Computed values

crystal, system, functional, remark, calculated Eg(charged) − Eg(neutral) for the undoped host with as many extra electrons in jellium [eV], "absorption-edge upshift ΔE (undoped host + jellium, same electron concentration n) [eV]", "m*_opt (undoped host + jellium, same electron concentration) [m_e]", bare plasma energy of the jellium-doped host at the same electron density [eV]
SnO2 (P42/mnm) with Ta on 2.08% of the Sn sites (5.7×10²⁰ cm⁻³), "periodic array of neutral dopants, at the undoped r2SCAN lattice, no spin-orbit coupling", LAK on r2SCAN geometries, the same calculation in HSE06 missed its lab check, -0.001, 0.991, 0.350, 1.50
C2/m β-Ga2O3 with 4.17% Si-for-Ga substitution (1.6×10²¹ dopants per cm³), "ordered array of neutral impurities, 4 nearest-neighbor O, pure host's r2SCAN lattice, local symmetry Cs, spin-orbit coupling neglected", r²SCAN, the same calculation in HSE06 missed its lab check, -0.020, 1.356, 0.483, 2.13